First-principles data

Crystal	Space group	Case	Method	Result
Al₃BN₂P₂	Cm, No. 8	-	SG4	cell volume per atom 12.9 Å^3/atom
NaInTiF6	P312	-	PET-MAD-S 1.6 (machine-learned potential)	elastic stiffness coefficient c44 9.56 GPa; Hill-averaged Poisson ratio 0.367; aggregate compressional wave velocity V_P 3.382 km/s; transverse elastic wave velocity in the polycrystal 1.551 km/s; Debye temperature from elastic constants 202.0 K
TiSi₃C₄	P3m1, No. 156	+1.6% uniaxial strain parallel to [11̄00]	GFN1-xTB (tight binding)	E_strained − E_unstrained 2.644 meV per atom; applied uniaxial stress (σ > 0 for tension) 4.681 GPa
double perovskite TaLa₂NaO₆	-	-	DFT-r2SCAN	shortest La–neighbor distance in the first coordination shell 2.372 Å; longest La–neighbour distance in the first coordination sphere 2.826 Å